{"formula": "amorphous indium-zinc oxide (1:2 In:Zn)", "case": "Zn atom (bonded to 4 O; to 5 O without the defect; 3.76 Å from the defect) at an O vacancy with one H 2.9 Å away (charge -1; as H on metal; the missing O was bonded to 4 Zn; the metals nearest to the vacant site are Zn at 1.5 Å, Zn at 1.6 Å, Zn at 1.8 Å, Zn at 2.3 Å and Zn at 3.2 Å)", "xc": "r2SCAN meta-GGA", "remark": "such values missed their lab check; a learned potential made the glass; it may ionize in a larger cell; metals trap two of the electrons, and in HSE06 such forms are almost never as stable as charge +1", "nuclear quadrupole coupling constant C_Q of ⁶⁷Zn [MHz]": -13.1, "electric-field-gradient (EFG) asymmetry η": 0.46}
{"formula": "amorphous indium-zinc oxide (5:1 In:Zn)", "case": "Zn atom (bonded to 5 O; 3.54 Å from the defect) at an O vacancy holding one H (charge -1; as H on metal; the missing O was bonded to 3 In; nearest metals In at 1.9 Å, In at 2.0 Å, In at 3.4 Å, In at 3.5 Å and Zn at 3.5 Å)", "xc": "HSE06 on r2SCAN geometries", "remark": "such values missed their lab check; a learned potential made the glass; it may ionize in a larger cell; metals trap two of the electrons, and in HSE06 such forms are almost never as stable as charge +1", "nuclear quadrupole coupling constant C_Q of ⁶⁷Zn [MHz]": -25.7}
{"formula": "amorphous Ga-Zn oxide (Ga:Zn = 1:5)", "case": "Zn atom (bonded to 4 O; 3.59 Å from the defect) at an O vacancy holding one H (charge +1; as H on metal; the missing O was bonded to 1 Ga and 2 Zn; nearest metals Ga at 1.7 Å, Zn at 1.9 Å, Zn at 2.1 Å, Ga at 3.2 Å and Zn at 3.2 Å)", "xc": "LAK on r2SCAN geometries", "remark": "such values missed their lab check; a learned potential made the glass", "nuclear quadrupole coupling constant C_Q of ⁶⁷Zn [MHz]": 32.9}
{"formula": "amorphous indium-zinc oxide (1:3 In:Zn)", "case": "Zn atom (bonded to 4 O at 1.93 to 2.02 Å), melt-quench model no. 5, without defects", "xc": "r2SCAN with semicore states", "remark": "such values missed their lab check; a learned potential made the glass", "nuclear quadrupole coupling constant C_Q of ⁶⁷Zn [MHz]": 30.2}
{"formula": "amorphous gallium-zinc oxide (1:1 Ga:Zn)", "case": "Zn atom (bonded to 4 O at 1.90 to 2.06 Å) (the lower in coupling of 2 such), melt-quench model no. 3, without defects", "xc": "LAK on r2SCAN geometries", "remark": "such values missed their lab check; a learned potential made the glass", "nuclear quadrupole coupling constant C_Q of ⁶⁷Zn [MHz]": -26.0}
{"formula": "amorphous gallium-zinc oxide (1:2 Ga:Zn)", "case": "Zn atom (bonded to 4 O; 2.37 Å from the defect) at an O vacancy (charge 0; the missing O was bonded to 1 Ga and 3 Zn; nearest metals Ga at 1.4 Å, Zn at 2.0 Å, Zn at 2.4 Å, Zn at 2.5 Å and Ga at 3.4 Å)", "xc": "HSE06 on r2SCAN geometries", "remark": "such values missed their lab check; a learned potential made the glass; includes a lasting rearrangement of the glass", "nuclear quadrupole coupling constant C_Q of ⁶⁷Zn [MHz]": 24.2}
{"formula": "amorphous mixed oxide of indium, gallium and zinc in the atomic proportions 2:1:3", "case": "Zn atom (bonded to 3 O; 3.08 Å from the defect) at interstitial H (charge +1; as a hydroxyl; nearest metals Zn at 2.4 Å, Zn at 2.4 Å, In at 2.5 Å, In at 2.6 Å and In at 2.7 Å)", "xc": "HSE06 on r2SCAN geometries", "remark": "such values missed their lab check; a learned potential made the glass", "nuclear quadrupole coupling constant C_Q of ⁶⁷Zn [MHz]": 48.9}
{"formula": "amorphous indium-zinc oxide (1:5 In:Zn)", "case": "Zn atom (neighbours O at 1.89 and 1.98 Å; H at 1.66 and 1.80 Å; nearest metal Zn at 2.72 Å; 1.66 Å from the defect) at an O vacancy holding two H (charge 0; as two H on metals; the missing O was bonded to 4 Zn; nearest metals Zn at 1.7 Å, Zn at 2.0 Å, Zn at 2.1 Å, Zn at 2.6 Å and In at 3.1 Å)", "xc": "r2SCAN meta-GGA", "remark": "such values missed their lab check; a learned potential made the glass", "nuclear quadrupole coupling constant C_Q of ⁶⁷Zn [MHz]": -26.9, "electric-field-gradient (EFG) asymmetry η": 0.88}
{"formula": "amorphous mixed oxide of indium, gallium and zinc in the atomic proportions 1:3:6", "case": "Zn atom (bonded to 4 O; 3.14 Å from the defect) at interstitial H (charge -1; as a hydroxyl; nearest metals Zn at 2.4 Å, Ga at 2.4 Å, Ga at 2.6 Å, Ga at 2.8 Å and Zn at 3.1 Å)", "xc": "LAK on r2SCAN geometries", "remark": "such values missed their lab check; a learned potential made the glass; metals trap two of the electrons, and in HSE06 such forms are almost never as stable as charge +1", "nuclear quadrupole coupling constant C_Q of ⁶⁷Zn [MHz]": -14.2}
{"formula": "amorphous mixed oxide of indium, gallium and zinc in the atomic proportions 3:2:1", "case": "Zn atom (neighbours O at 1.88, 1.92, 2.12 and 2.16 Å; nearest metal Ga at 3.04 Å; 2.79 Å from the defect) at interstitial H (charge +1; as a hydroxyl; nearest metals In at 2.5 Å, Zn at 2.5 Å, Zn at 2.8 Å, In at 2.9 Å and In at 3.0 Å)", "xc": "LAK on r2SCAN geometries", "remark": "such values missed their lab check; a learned potential made the glass", "nuclear quadrupole coupling constant C_Q of ⁶⁷Zn [MHz]": 54.7, "electric-field-gradient (EFG) asymmetry η": 0.62}
{"formula": "low-density amorphous structure of InGaZnO4 at 5.24 grams per cubic centimetre", "case": "Zn atom (bonded to 4 O; 3.34 Å from the defect) at an O vacancy (charge +2; the missing O was bonded to 1 In, 1 Ga and 1 Zn; nearest metals Ga at 2.4 Å, In at 2.5 Å, Zn at 2.6 Å, Ga at 2.8 Å and Zn at 3.3 Å)", "xc": "HSE06 on r2SCAN geometries", "remark": "such values missed their lab check; a learned potential made the glass", "nuclear quadrupole coupling constant C_Q of ⁶⁷Zn [MHz]": -7.6}
{"formula": "amorphous mixed oxide of indium, gallium and zinc in the atomic proportions 2:1:1", "case": "Zn atom (bonded to 4 O at 1.89 to 2.29 Å), melt-quench model no. 8, without defects", "xc": "r2SCAN with semicore states", "remark": "such values missed their lab check; a learned potential made the glass", "nuclear quadrupole coupling constant C_Q of ⁶⁷Zn [MHz]": -32.7}